DFT results

## SrRhCoO6 [P312]
PBEsol results
mean density of states in a window of roughly ±0.4 eV centred on EF: 0.769 states/eV per atom
near-EF spin polarization: -3.26 %
highest spin moment of any atom: 0.431 Bohr magnetons

## Ga2NSc6 [Fm-3m]
HSE06 results
mean density of states in a window of roughly ±0.4 eV centred on EF: 0.707 states/eV per atom